crystal & space group & functional & remark & result \\
\hline
orthorhombic La$_{2}$YNbO$_{7}$ (lanthanum yttrium niobium oxide) & Ama2, no. 40 & SevenNet-0 (machine-learned potential) & doubtful: the cell and its end members may not have kept one structure & mixing energy relative to La$_{3}$NbO$_{7}$ and Y$_{3}$NbO$_{7}$ in the Cmcm structure -10.86 meV per atom \\
monoclinic Ti-Mo-Ni compound TiMoNi$_{4}$ & C2/m, no. 12 & GGA-PBEsol & - & E$_{f}$ -0.27 eV/atom \\